First-principles data

Formula; Space group; Theory; Remark; Result
La₂ScCr; Pmm2, #25; LDA; -; net magnetic moment μ 0.70 μ_B/atom
Ge5Si; Imm2; PBE; doubtful: the gap is so narrow that the bands may be crossed or inverted; computed minimum direct band gap 0.141 eV